LAK on r²SCAN geometries run on amorphous phase of InGaZnO4 (270 K/ps quench), Ga atom (bonded to 4 O; 3.11 Å from the defect) at an O vacancy holding one H (charge +1; as H on metal; the missing O was bonded to 1 In and 2 Zn; nearest metals Zn at 1.8 Å, In at 2.2 Å, Zn at 2.3 Å, In at 2.8 Å and Ga at 3.1 Å) (remark: such values missed their lab check; a learned potential made the glass; includes a lasting rearrangement of the glass) finished: ⁷¹Ga C_Q = -20.0 MHz
DFT-r2SCAN run on amorphous In-Ga-Zn-O (In:Ga:Zn = 1:2:1), Ga atom (bonded to 4 O; 2.79 Å from the defect) at interstitial H (charge -1; as a hydroxyl; nearest metals Ga at 2.4 Å, In at 2.5 Å, Ga at 2.8 Å, Ga at 2.9 Å and In at 3.0 Å) (remark: such values missed their lab check; a learned potential made the glass; it may ionize in a larger cell; metals trap two of the electrons, and in HSE06 such forms are almost never as stable as charge +1; includes a lasting rearrangement of the glass; the sign means little, as η is near 1) finished: ⁷¹Ga C_Q = 9.2 MHz, asymmetry parameter of the nuclear quadrupole interaction = 0.96
LAK on r²SCAN geometries run on amorphous In-Ga oxide (In:Ga = 1:2), Ga atom (with a share of the trapped electrons; neighbours O at 1.86, 1.96, 2.01 and 2.14 Å; nearest metal In at 2.91 Å; 1.93 Å from the defect) at an O vacancy (charge 0; the missing O was bonded to 1 In and 3 Ga; nearest metals In at 1.8 Å, Ga at 1.9 Å, Ga at 2.3 Å, Ga at 2.3 Å and Ga at 3.2 Å) (remark: such values missed their lab check; a learned potential made the glass) finished: ⁷¹Ga C_Q = -19.2 MHz, asymmetry parameter of the nuclear quadrupole interaction = 0.63
DFT-r2SCAN run on amorphous Ga2O3 (a-Ga2O3), Ga atom (bonded to 4 O; 3.67 Å from the defect) at interstitial H (charge +1; as a hydroxyl; nearest metals Ga at 2.4 Å, Ga at 2.4 Å, Ga at 2.7 Å, Ga at 2.7 Å and Ga at 2.7 Å) (remark: such values missed their lab check; a learned potential made the glass) finished: ⁷¹Ga C_Q = -18.5 MHz, asymmetry parameter of the nuclear quadrupole interaction = 0.58